Calculated properties

orthorhombic SnCa2, (1 0 0) slab by r2SCAN -> surface energy 0.67 J/m2
HgMg2Te3 (Imm2), (3 1 2) slab by r2SCAN -> surface energy 0.30 J/m2
In2Zn2O5 (R3m), (11-20) slab by r2SCAN -> surface energy 0.94 J/m2
Ba2In2Se5 (Pbca), (110) surface by r²SCAN+rVV10 -> surface energy 0.59 J/m2
orthorhombic VO5S, (1 0 1) slab by r²SCAN+rVV10 -> surface energy 0.56 J/m2
chalcopyrite AlCuTe2, (1 1 0) slab by r²SCAN+rVV10 -> surface energy 0.52 J/m2
YMoN2 (P-1), (-221) surface by r2SCAN -> surface energy 1.15 J/m2
Cd2Ge2As3P (C2), (2 1 0) slab by r2SCAN -> surface energy 0.63 J/m2
Sc7P3 (P63mc), (10-11) slab by r2SCAN -> surface energy 1.32 J/m2
Rb3TaO8 (I-42m), (1 1 0) slab by r2SCAN (remark: may be polar) -> surface energy 0.52 J/m2
VAu4 (I4/m), (121) surface by r2SCAN -> surface energy 1.06 J/m2
Sc5Rh (C2/m), (001) surface by PBEsol -> surface energy 1.36 J/m2
TiGeTe4 (Cmc21), (010) surface by r²SCAN+rVV10 -> surface energy 0.19 J/m2
Pb3Te4 (R-3m), (01-15) slab by r²SCAN+rVV10 -> surface energy 0.27 J/m2
Cr5B2P (I4/mcm), (1 1 4) slab by r2SCAN -> surface energy 2.48 J/m2
ScHf3 (P63/mmc), (0001) surface by r2SCAN -> surface energy 1.85 J/m2
perovskite GaLuO3 (Pnma), (0 0 1) slab by r2SCAN -> surface energy 1.61 J/m2
Na3NdBr6 (R-3), (2-1-16) surface by r²SCAN+rVV10 -> surface energy 0.29 J/m2
Cd3Te2S (Cc), (3 3 -1) slab by r2SCAN -> surface energy 0.31 J/m2
KPd2Pb2 (C2/m), (100) surface by r2SCAN -> surface energy 0.37 J/m2
IrNi3Y2 (R-3m), (11-23) slab, spin-paired calculation by PBEsol -> surface energy 1.86 J/m2
Cu2CdIn2Se5 (Cm), (312) surface by r2SCAN -> surface energy 0.41 J/m2
chalcopyrite ZnSiAs2 (I-42d), (1 1 0) slab by r²SCAN+rVV10 -> surface energy 0.91 J/m2
Ag3Cu3P2S8 (P1), (03-2) surface by r²SCAN+rVV10 (remark: perhaps lowered by a distortion) -> surface energy 0.40 J/m2